RaCoN3 [C2/m], (010) slab, film thickness 4.5 Å by DFT (PBEsol) => conduction band minimum below the vacuum level 2.4 eV
ordered Ga0.2Al0.8P0.4Sb0.6 [Cm], (010) slab, film thickness 6.2 Å by rev-vdW-DF2 => conduction band minimum below the vacuum level 5.1 eV
SrBeAsH [P3m1], (11-20) slab, film thickness 5.9 Å by PBEsol+D3(BJ) => conduction band minimum below the vacuum level 3.1 eV
ordered Mg0.25Hg0.5Zn0.25Te [R3m], (11-20) slab, film thickness 11.3 Å by HLE16 => conduction band minimum below the vacuum level 5.1 eV
calcium peroxide (CaO2) [C2/c], (010) slab, film thickness 5.3 Å by DFT (PBEsol) => conduction band minimum below the vacuum level 1.3 eV
YLuO3 [R-3], (0001) slab, film thickness 19.8 Å by DFT (PBEsol) => conduction band minimum below the vacuum level 1.1 eV
Ca3InN3 [P6_3/m], (0001) slab, film thickness 12.5 Å by DFT-LDA => conduction band minimum below the vacuum level 3.7 eV
La2LuScO6 [P3m1], (11-20) slab, film thickness 7.4 Å by r2SCAN+rVV10 => conduction band minimum below the vacuum level 1.0 eV
ordered In0.5Ga0.5P0.5As0.5 [Pmm2], (010) slab, film thickness 18.3 Å by r2SCAN meta-GGA => conduction band minimum below the vacuum level 4.2 eV
AsP3 [Pm], sheet, 1 layer by r2SCAN meta-GGA (remark: doubtful) => conduction band minimum below the vacuum level 4.0 eV
orthorhombic perovskite YGaO3, (100) slab, film thickness 8.3 Å by r2SCAN meta-GGA => conduction band minimum below the vacuum level 3.2 eV
AuInTe2 [Pccm], two-dimensional crystal, 4-layer-thick film by HSE06+D3 => conduction band minimum below the vacuum level 4.2 eV
sphalerite zinc telluride, (110) slab, film thickness 17.1 Å by HSE06@PBE => conduction band minimum below the vacuum level 3.3 eV; vs measured: ZnTe (cubic, F-43m): electron affinity 3.5 eV
wolframite-type magnesium molybdate, (001) slab, film thickness 9.8 Å by r2SCAN+rVV10 => conduction band minimum below the vacuum level 4.9 eV
ilmenite-type calcium tin oxide, (10-11) slab, film thickness 13.6 Å by r2SCAN+rVV10+SOC => conduction band minimum below the vacuum level 2.6 eV
KCuS [Pnma], (001) slab, film thickness 9.3 Å by DFT (PBEsol) => conduction band minimum below the vacuum level 2.5 eV
Li4IrO4 [I4/m], (110) slab, film thickness 10.1 Å by HSE06 hybrid DFT (remark: not the ground state) => conduction band minimum below the vacuum level 2.9 eV
ZnVO3 [P-1], (001) surface, 10.0 Å film by r2SCAN meta-GGA => conduction band minimum below the vacuum level 4.5 eV
BaMgAsF, slab model of the (100) surface, thickness ≈ 11 Å, indices referred to the ordered cell, Sb substituted for the outermost As by HLE16 => conduction band minimum below the vacuum level 2.8 eV
In5N2P3 [Cm], (010) surface, 7.8 Å film by r2SCAN meta-GGA => conduction band minimum below the vacuum level 4.3 eV
InAlSe3, neutral selenium monovacancy (VSe) (next to 1 Al) in a sheet, 45-atom host supercell by r2SCAN meta-GGA (remark: doubtful) => conduction band minimum below the vacuum level 4.6 eV
LiPoO2Br [P2_1/m], (001) slab, film thickness 14.3 Å by r2SCAN meta-GGA => conduction band minimum below the vacuum level 3.9 eV
Sc2Zr2O7 [C2/m], (110) slab, film thickness 5.3 Å by r2SCAN meta-GGA => conduction band minimum below the vacuum level 2.8 eV
Ti2TeSe6 [C2/m], two-dimensional crystal, 3-layer-thick film by r2SCAN+D3(BJ)+SOC => conduction band minimum below the vacuum level 5.3 eV
Y2CI2 [P-3m1], two-dimensional crystal, 1L nanosheet by rVV10 => conduction band minimum below the vacuum level 4.7 eV
Ag3Cd2BiO6 [C2/m], (010) slab, film thickness 10.1 Å by r2SCAN meta-GGA => conduction band minimum below the vacuum level 5.0 eV
PtS2Cl2 [C2/m], two-dimensional crystal, 1L nanosheet by vdW-DF2 => conduction band minimum below the vacuum level 6.3 eV
CaAlSiH [P3m1], (11-20) slab, film thickness 10.3 Å by HSE06 hybrid DFT => conduction band minimum below the vacuum level 3.6 eV
Si3Ge2Sn [I-4m2], (100) slab, 6.0 Å thick hydrogen-passivated film by DFT (PBEsol) => conduction band minimum below the vacuum level 3.5 eV
diarsenic trioxide (As2O3), neutral oxygen monovacancy (VO) (site 1 of 3) in a sheet, 20-atom host supercell by r2SCAN+rVV10 => conduction band minimum below the vacuum level 2.4 eV
MgCuP [P6_3mc], (10-10) slab, film thickness 6.8 Å by r2SCAN+rVV10 => conduction band minimum below the vacuum level 4.3 eV
zinc diphosphide (ZnP2) [Pna2_1], (100) slab, film thickness 4.6 Å by r2SCAN+D3(BJ) => conduction band minimum below the vacuum level 3.4 eV